gaseous IrBr(CO)2 (name: bromodicarbonyliridium) was studied in binary-encounter-Bethe (BEB) theory on G0W0 levels//ωB97X-D3(BJ) (remark: not checked against measurements), where its electron-impact ionization rate constant (Maxwellian EEDF, T_e = 2 eV) equals 5.1e-16 m³/s, its electron-impact ionization rate constant (Maxwellian EEDF, T_e = 3 eV) equals 3.9e-15 m³/s, its electron-impact ionization rate constant (Maxwellian EEDF, T_e = 5 eV) equals 2.3e-14 m³/s and its electron-impact ionization rate constant (Maxwellian EEDF, T_e = 10 eV) equals 1.1e-13 m³/s. Within binary-encounter-Bethe (BEB) theory on G0W0 levels//ωB97X-D3(BJ), gaseous Ga(OMe) (name: methoxogallium) (remark: not checked against measurements) is found to have an electron-impact ionization rate constant (Maxwellian EEDF, T_e = 2 eV) of 2.8e-16 m³/s, an electron-impact ionization rate constant (Maxwellian EEDF, T_e = 3 eV) of 2.1e-15 m³/s, an electron-impact ionization rate constant (Maxwellian EEDF, T_e = 5 eV) of 1.2e-14 m³/s and an electron-impact ionization rate constant (Maxwellian EEDF, T_e = 10 eV) of 5.9e-14 m³/s. Within binary-encounter-Bethe (BEB) theory on G0W0 levels//ωB97X-D3(BJ), gaseous Se2 (name: diselenium) (remark: not checked against measurements) is found to have an electron-impact ionization rate constant (Maxwellian EEDF, T_e = 2 eV) of 5.2e-16 m³/s, an electron-impact ionization rate constant (Maxwellian EEDF, T_e = 3 eV) of 3.5e-15 m³/s, an electron-impact ionization rate constant (Maxwellian EEDF, T_e = 5 eV) of 1.9e-14 m³/s and an electron-impact ionization rate constant (Maxwellian EEDF, T_e = 10 eV) of 8.1e-14 m³/s. gaseous NiOBr (name: bromooxonickel) was studied in binary-encounter-Bethe (BEB) theory on G0W0 levels//ωB97X-D3(BJ) (remark: not checked against measurements), where its electron-impact ionization rate constant (Maxwellian EEDF, T_e = 2 eV) equals 2.2e-16 m³/s, its electron-impact ionization rate constant (Maxwellian EEDF, T_e = 3 eV) equals 1.9e-15 m³/s, its electron-impact ionization rate constant (Maxwellian EEDF, T_e = 5 eV) equals 1.2e-14 m³/s and its electron-impact ionization rate constant (Maxwellian EEDF, T_e = 10 eV) equals 6.2e-14 m³/s. gaseous Cu(C2H4) (name: (ethylene)copper) was studied in binary-encounter-Bethe (BEB) theory on G0W0 levels//ωB97X-D3(BJ) (remark: not checked against measurements), where its electron-impact ionization rate constant (Maxwellian EEDF, T_e = 2 eV) equals 1.5e-15 m³/s, its electron-impact ionization rate constant (Maxwellian EEDF, T_e = 3 eV) equals 6.5e-15 m³/s, its electron-impact ionization rate constant (Maxwellian EEDF, T_e = 5 eV) equals 2.5e-14 m³/s and its electron-impact ionization rate constant (Maxwellian EEDF, T_e = 10 eV) equals 9.2e-14 m³/s. gaseous SiH2F (name: fluorosilyl radical) was studied in binary-encounter-Bethe (BEB) theory on G0W0 levels//ωB97X-D3(BJ) (remark: not checked against measurements), where its electron-impact ionization rate constant (Maxwellian EEDF, T_e = 2 eV) equals 1.4e-16 m³/s, its electron-impact ionization rate constant (Maxwellian EEDF, T_e = 3 eV) equals 1e-15 m³/s, its electron-impact ionization rate constant (Maxwellian EEDF, T_e = 5 eV) equals 6.5e-15 m³/s and its electron-impact ionization rate constant (Maxwellian EEDF, T_e = 10 eV) equals 3.3e-14 m³/s. gaseous OsCp2 (name: bis(cyclopentadienyl)osmium) was studied in binary-encounter-Bethe (BEB) theory on G0W0 levels//ωB97X-D3(BJ) (remark: not checked against measurements), where its electron-impact ionization rate constant (Maxwellian EEDF, T_e = 2 eV) equals 2.8e-15 m³/s, its electron-impact ionization rate constant (Maxwellian EEDF, T_e = 3 eV) equals 1.5e-14 m³/s, its electron-impact ionization rate constant (Maxwellian EEDF, T_e = 5 eV) equals 6.8e-14 m³/s and its electron-impact ionization rate constant (Maxwellian EEDF, T_e = 10 eV) equals 2.8e-13 m³/s. Within binary-encounter-Bethe (BEB) theory on G0W0 levels//ωB97X-D3(BJ), gaseous Mo(EtCp)(CO)(NO) (name: carbonyl(ethylcyclopentadienyl)(nitrosyl)molybdenum) (remark: not checked against measurements) is found to have an electron-impact ionization rate constant (Maxwellian EEDF, T_e = 2 eV) of 1.7e-15 m³/s, an electron-impact ionization rate constant (Maxwellian EEDF, T_e = 3 eV) of 9.6e-15 m³/s, an electron-impact ionization rate constant (Maxwellian EEDF, T_e = 5 eV) of 4.9e-14 m³/s and an electron-impact ionization rate constant (Maxwellian EEDF, T_e = 10 eV) of 2.2e-13 m³/s.